DFT results

DFT (r2SCAN) predicts that Zr2Nb2C3N (space group R-3m) has a net magnetization of 0.0 Bohr magnetons per atom.

r2SCAN+DMFT at 600 K with a fixed double counting predicts that L21 Co₂NbGa has a relative change in resistivity for a tenfold reduction in the assumed scattering rate of 29 % and an electronic thermal conductivity κe in the paramagnetic state at 600 K from DMFT of 9.5 W/m·K.

r2SCAN with the gap of HSE06, with independent particles gives tetragonal Sr₂Ca₂Bi₂O (space group I4/mmm, #139) an extinction coefficient k of the film at 248 nm of 1.95 and a real part of the film's complex refractive index at 248 nm of 2.28.

r2SCAN+rVV10 predicts that rhombohedral Pb₃Te₄ (space group R3̄m, #166) has a ρ of 7.92 g/cm³, a decomposition energy ΔEd (compound minus competing phases) of 132 meV atom⁻¹, a cohesion energy of 3.05 eV per atom and a total DOS at the Fermi energy of 0.59 per eV per atom.

Meep, on r2SCAN+D4 gives orthorhombic ordered BiTe₀.₅S₂.₅ (space group Cmcm, #63) (gap: own, wavelength: 365, period: 100, width: 30, height: 150) a wire-grid extinction ratio (ER) at λ = 365 nm of 29.1 dB and an optical transmission through the wire-grid polarizer (WGP) at 365 nm of 65 %.

hybrid DFT (HSE06) predicts that Hg3F2 (space group Fdd2) has a calculated bandgap energy of 0.5 eV.

Boltzmann equation in r2SCAN+U, with Pt's mass set to 58.7 gives PtVO3 (space group P-1) (temperature: 300, mass of: Pt, mass: 58.7) (remark: without scattering by spins) an average lattice thermal conductivity at 300 K (BTE, r2SCAN+U) with the atomic mass of one element changed of 9.31 W/m·K, a maximum directional κ_lat at T = 300 K from the phonon BTE with r²SCAN+U force constants and an artificial mass for one element of 12.47 W/m·K, a lattice thermal conductivity along the least conductive direction at 300 K (BTE, r2SCAN+U, atomic mass of one element modified) of 4.97 W/m·K, a lattice thermal conductivity anisotropy ratio κ_max/κ_min at 300 K (BTE, r2SCAN+U, one element's mass changed) of 2.51, a mean lattice thermal conductivity κl at 300 K with all elements monoisotopic and one assigned a different mass (Boltzmann transport, r2SCAN with a Hubbard U) of 9.31 W/m·K and a κ_lat(300 K) along the a axis from the BTE with r2SCAN+U force constants and mass substitution on one element of 10.71 W/m·K.

r2SCAN+rVV10, harmonic predicts that cubic Sb₃TeSe₃ (space group I4̄3m, #217) has a min. cell-doubling phonon freq. (r2SCAN, imaginary as negative) of 20 1/cm, a frequency of the top phonon branch at Γ at the r2SCAN level, ignoring LO-TO splitting of 161 1/cm, a min. optical phonon freq. at Γ (DFT-r2SCAN, neg. if imag.) of 32 1/cm, a phonon DOS centroid (r2SCAN) of 94 1/cm, a r2SCAN zero-point vibrational energy of 17.5 meV atom⁻¹ and an edge wavenumber ratio ν_high/ν_low for the first gap in the r2SCAN lattice vibration spectrum (1 in the absence of a gap) of 1.

DFT (r2SCAN) predicts that tetragonal TmAgTe₂ (remark: 4f moments left out) has a net magnetization of 0.0 Bohr magnetons per atom.

DFT (r2SCAN) gives triclinic Hf₃SnO₈ (space group P1, #1) (temperature: 300) a maximum directional lattice thermal conductivity at 300 K from the Boltzmann transport equation with r2SCAN of 7.43 W/m·K, a mean κ_lat at 300 K with no phonon–isotope scattering (r2SCAN phonon BTE) of 6.88 W/m·K, a τ_4ph⁻¹/τ_tot⁻¹ for heat-carrying modes (r2SCAN-BTE, T = 300 K) of 4.0 %, a thermal-conductivity-weighted median phonon mean free path at 300 K from r2SCAN BTE calculations of 44.5 nm, a κ_lat along the a axis at 300 K from the phonon Boltzmann equation in r2SCAN of 7.31 W/m·K and a b-axis lattice thermal conductivity at 300 K from the Boltzmann transport equation with r2SCAN of 5.99 W/m·K.

DFT (r2SCAN) predicts that chalcopyrite ZnSiAs2 (space group I-42d) has a clamped-ion permittivity ε∞ computed with the r2SCAN functional of 10.92. Measurements on it find an electronic permittivity of 10.475 (along c).

r2SCAN+rVV10 gives tetragonal TbScTe (space group P4/nmm, #129) a ΔEf of -1.1 eV per atom.

hybrid DFT (HSE06) predicts that BiTiNbO6 (space group P1) has a ΔEf of -2.5 eV per atom.

DFT (PBEsol) predicts that rhombohedral Na₅Ca₂ (space group R3̄m, #166) has a shear modulus G of 4 GPa and an elastic modulus of 10 GPa.

rev-vdW-DF2 gives monoclinic Cu₂ZrTe₃ (space group C2/m, #12) a net magnetization of 0.0 Bohr magnetons per atom.

r2SCAN+rVV10 gives rhombohedral Mg₂P₂Se₆ (space group R3̄, #148) a net magnetization of 0.0 Bohr magnetons per atom.

r2SCAN+rVV10 predicts that the (102) surface of Ca3Ga2O6 (space group I4/mmm) has a surface energy γ of 1.3 J m⁻².

DFT (r2SCAN) predicts that tetragonal Ba₂LaMn₂O₇ (space group I4/mmm, #139) has a V/N of 13 Å³/atom.

DFT (r2SCAN) predicts that Cu3In2 (space group P-3m1) has a r2SCAN resistivity of a square wire of width 8 nm at 300 K of 16.0 uOhm cm.

DFT (r2SCAN) predicts that Nb2NiSi2 (space group P4/mbm) has a ρ of 6.97 g/cm³, a decomposition energy ΔEd (compound minus competing phases) of 207 meV atom⁻¹, a cohesion energy of 5.93 eV per atom and a total DOS at the Fermi energy of 0.52 per eV per atom.

a fit to the RPA's screening (on r2SCAN's bands) gives Ca3PbS4 (space group Pmmm) an inverse screening length of 1.25 Å⁻¹.

HSEsol gives triclinic AgSnF₆ (space group P1̄, #2) a calculated minimum direct energy gap of 2.97 eV, a ρ of 4.63 g/cm³ and a decomposition energy ΔEd (compound minus competing phases) of -52 meV atom⁻¹.

r2SCANh gives orthorhombic Nd₂TiO₅ (space group Pnma, #62) a static relative permittivity of 16.

hybrid DFT (HSE06) predicts that chalcopyrite AgGaSe₂ (space group I4̄2d, #122) has a calculated minimum direct energy gap of 1.44 eV. As measured, it has a band gap of 1.8 eV (chalcopyrite, 298 K, direct).